| compound | symmetry | system | method | remark | transverse orbital magnetoresistance Δρ/ρ (averaged over three axes, with field times mean free path at 100 T nm) [%] | transverse orbital magnetoresistance Δρ/ρ (averaged over three axes, with field times mean free path at 1000 T nm) [%] | longitudinal orbital magnetoresistance Δρ/ρ (averaged over three axes, with field times mean free path at 100 T nm) [%] | longitudinal orbital magnetoresistance Δρ/ρ (averaged over three axes, with field times mean free path at 1000 T nm) [%] |
|---|---|---|---|---|---|---|---|---|
| C15 Al2Sc | - | at the r2SCAN equilibrium geometry | LAK + Boltzmann transport with a constant mean free path | not checked against measurements | 1.3 | 42 | 0.94 | 25 |
| BaPtAs2 | Cmcm | r2SCAN structure, axes c < a < b | PBEsol + Boltzmann transport with a constant mean free path | not checked against measurements | 2.3 | 58 | 1.3 | 27 |
| tetragonal LaAuAl3 | I4mm, #107 | at the r2SCAN equilibrium geometry | PBEsol + Boltzmann transport with a constant mean free path | not checked against measurements | 0.67 | 23 | 0.23 | 7.3 |
| tetragonal Ni12P5 | I4/m, #87 | at the r2SCAN equilibrium geometry | PBEsol + Boltzmann transport with a constant mean free path | not checked against measurements | 3.0 | 66 | 1.3 | 20 |